crystal	symmetry	method	surface energy [J/m²]
Ca₂MnSnO₆ (112)	P2₁/c	r2SCAN+U	1.40